Sc6IrCo5 [Cmmm], uniaxially strained by +4.5% along [001], zero transverse strain / DFT (PBEsol) / average distance from each atom to its closest neighbor: 2.706 angstrom / shortest Sc–neighbor distance in the first coordination shell: 2.701 angstrom / longest Sc–X distance (X = first-shell neighbor): 3.289 angstrom
cubic LaAlO3, +2% equibiaxial strain in (001), other strain components zero / DFT (r2SCAN) / average distance from each atom to its closest neighbor: 2.069 angstrom / shortest O–neighbor distance in the first coordination shell: 1.892 angstrom / longest O–X distance (X = first-shell neighbor): 1.930 angstrom
Ta2Zr2S6TeSe [Cm], fixed Ta2Pt2S6TeSe cell / DFT (r2SCAN) / average distance from each atom to its closest neighbor: 2.510 angstrom / average distance from the Zr site to the atoms in its nearest-neighbour shell: 2.702 angstrom
AlGa [R-3m], -1.5% equibiaxial strain in (0001), other strain components zero / DFT (r2SCAN) / average distance from each atom to its closest neighbor: 2.782 angstrom / shortest Ga–neighbor distance in the first coordination shell: 2.782 angstrom / longest Ga–X distance (X = first-shell neighbor): 2.886 angstrom
In3Al4AsBi6 [R3m], on the lattice of In3Al4AsSb6 / DFT (r2SCAN) / average distance from each atom to its closest neighbor: 2.689 angstrom / mean distance d_avg of the 4 nearest atoms from the Bi site: 2.734 angstrom
BaMg5Ni2 [Immm], on the lattice of BaMg5Au2 / DFT (r2SCAN) / average distance from each atom to its closest neighbor: 2.791 angstrom / mean distance d_avg of the 7 nearest atoms from the Ni site: 2.733 angstrom
La3Sc2In2N7 [I4/mmm], on the lattice of Y3Sc2In2N7 / DFT (r2SCAN) / average distance from each atom to its closest neighbor: 2.204 angstrom / mean distance d_avg of the 6 nearest atoms from the La site: 2.445 angstrom
ZnInGaSe3Te [P1], +2.4% uniaxial strain along [100], other dimensions held / hybrid DFT (HSE06) / average distance from each atom to its closest neighbor: 2.496 angstrom / shortest Se–neighbor distance in the first coordination shell: 2.431 angstrom / longest Se–X distance (X = first-shell neighbor): 2.625 angstrom
Pb2SSe, two-dimensional structure, +0.8% equibiaxial in-plane strain / DFT (PBEsol) / average distance from each atom to its closest neighbor: 2.717 angstrom / separation of the outermost nuclei along the surface normal: 2.768 angstrom / shortest S–neighbor distance in the first coordination shell: 2.663 angstrom / longest S–X distance (X = first-shell neighbor): 3.163 angstrom
Cd3SbBr3 [Pm], fixed Cd3SbI3 cell / DFT (r2SCAN) / average distance from each atom to its closest neighbor: 2.740 angstrom / average distance from the Br site to the atoms in its nearest-neighbour shell: 2.821 angstrom
Ti2SnPtS8 [P2/m], fixed Ti2SnPtSe8 cell / r2SCAN+D3(BJ) / average distance from each atom to its closest neighbor: 2.471 angstrom / mean distance d_avg of the 3 nearest atoms from the S site: 2.499 angstrom
Y2Ni2Zn [Immm], under +2.25% shear between [100] and [010] / DFT (r2SCAN) / average distance from each atom to its closest neighbor: 2.613 angstrom / shortest Y–neighbor distance in the first coordination shell: 2.806 angstrom / longest Y–X distance (X = first-shell neighbor): 3.526 angstrom
Y2ZnN [Cmcm], fixed In2ZnN cell / DFT (r2SCAN) / average distance from each atom to its closest neighbor: 2.429 angstrom / average distance from the Y site to the atoms in its nearest-neighbour shell: 2.423 angstrom
GeTe2 [P2_1/c], fixed SiTe2 cell / r2SCAN+D3(BJ) / average distance from each atom to its closest neighbor: 2.591 angstrom / mean distance d_avg of the 4 nearest atoms from the Ge site: 2.598 angstrom
SiGe [Pnnm], fixed SiSn cell / DFT (r2SCAN) / average distance from each atom to its closest neighbor: 2.553 angstrom / mean distance d_avg of the 4 nearest atoms from the Ge site: 2.620 angstrom
Nb5Ag [Cmmm], +1.6% uniaxial strain along [001], other dimensions held / DFT (r2SCAN) / average distance from each atom to its closest neighbor: 2.812 angstrom / shortest Ag–neighbor distance in the first coordination shell: 2.902 angstrom / longest Ag–X distance (X = first-shell neighbor): 3.425 angstrom
Hf2SnSe6 [C2/m], under +3.6% shear between [010] and [100] / r2SCAN+rVV10 / average distance from each atom to its closest neighbor: 2.649 angstrom / shortest Hf–neighbor distance in the first coordination shell: 2.636 angstrom / longest Hf–X distance (X = first-shell neighbor): 2.736 angstrom
HfCrRuAl [F-43m], noncollinear tetrahedral spin configuration / DFT (PBEsol) / average distance from each atom to its closest neighbor: 2.696 angstrom
Pt5O8 [F-43m], fixed Ni5O8 cell / DFT (r2SCAN) / average distance from each atom to its closest neighbor: 1.937 angstrom / average distance from the Pt site to the atoms in its nearest-neighbour shell: 1.953 angstrom
TiMo [P4/nmm], fixed MoW cell / DFT (r2SCAN) / average distance from each atom to its closest neighbor: 2.701 angstrom / mean distance d_avg of the 8 nearest atoms from the Ti site: 2.773 angstrom
Cd4S3Se [Pm], under +1.5% shear between [100] and [001] / hybrid DFT (HSE06) / average distance from each atom to its closest neighbor: 2.562 angstrom / shortest Se–neighbor distance in the first coordination shell: 2.632 angstrom / longest Se–X distance (X = first-shell neighbor): 2.659 angstrom
CaC4O4 [I4_1/amd], uniaxially strained by +1.6% along [100], zero transverse strain / hybrid DFT (HSE06) / average distance from each atom to its closest neighbor: 1.367 angstrom / shortest C–neighbor distance in the first coordination shell: 1.204 angstrom / longest C–X distance (X = first-shell neighbor): 1.256 angstrom
V4PbC2As [P-6m2], fixed V4GaC2As cell / DFT (r2SCAN) / average distance from each atom to its closest neighbor: 2.168 angstrom / mean distance d_avg of the 12 nearest atoms from the Pb site: 2.922 angstrom
CoNi2In3 [P4/mmm] / DFT (r2SCAN) / average distance from each atom to its closest neighbor: 2.701 angstrom / a: 3.150 angstrom / unit-cell parameter c: 9.219 angstrom / average distance from the In site to the atoms in its nearest-neighbour shell: 2.789 angstrom
C2N2S3 [Pnma], fixed C2N2Se3 cell / r2SCAN+D3(BJ) / average distance from each atom to its closest neighbor: 1.442 angstrom / average distance from the S site to the atoms in its nearest-neighbour shell: 1.879 angstrom
SnSi5C2 [Pmm2], under +5.4% shear between [010] and [100] / DFT (r2SCAN) / average distance from each atom to its closest neighbor: 2.034 angstrom / shortest C–neighbor distance in the first coordination shell: 1.612 angstrom / longest C–X distance (X = first-shell neighbor): 1.612 angstrom
Sr4Bi3SbO14 [C2/m], on the lattice of Ca4Bi3SbO14 / DFT (r2SCAN) / average distance from each atom to its closest neighbor: 2.090 angstrom / average distance from the Sr site to the atoms in its nearest-neighbour shell: 2.571 angstrom
V5RhIn2 [P-4m2], under +1.5% shear between [100] and [001] / DFT (r2SCAN) / average distance from each atom to its closest neighbor: 2.514 angstrom / shortest Rh–neighbor distance in the first coordination shell: 2.490 angstrom / longest Rh–X distance (X = first-shell neighbor): 3.065 angstrom
Au2ZnIn3 [Pn-3m], on the lattice of Au2Al3Zn / DFT (r2SCAN) / average distance from each atom to its closest neighbor: 2.605 angstrom / mean distance d_avg of the 4 nearest atoms from the In site: 2.605 angstrom
TiNiAl3 [P3m1], on the lattice of TiAgAl3 / DFT (r2SCAN) / average distance from each atom to its closest neighbor: 2.638 angstrom / mean distance d_avg of the 11 nearest atoms from the Ni site: 2.746 angstrom
C4H11NO2S [Pmn2_1], under +1.12% shear between [100] and [001] / HSE06+D3 / average distance from each atom to its closest neighbor: 1.155 angstrom / shortest H–neighbor distance in the first coordination shell: 1.018 angstrom / longest H–X distance (X = first-shell neighbor): 1.091 angstrom
Zr6CN4O [C2], +3% equibiaxial strain in (001), other strain components zero / DFT (r2SCAN) / average distance from each atom to its closest neighbor: 2.286 angstrom / shortest C–neighbor distance in the first coordination shell: 2.262 angstrom / longest C–X distance (X = first-shell neighbor): 2.326 angstrom